First-principles data

MgTaIr2 (P4/mmm); LAK; enthalpy of formation: -0.69 eV per atom
CoFeB2 (Amm2); DFT-r2SCAN; enthalpy of formation: -0.24 eV per atom
BaAgI2Br (C2); SevenNet-0+D3(BJ) (machine-learned potential); enthalpy of formation: -1.52 eV per atom
Sn3GeRuP4 (P1); LAK (remark: doubtful: it includes the strain energy of another functional's geometry); enthalpy of formation: -0.09 eV per atom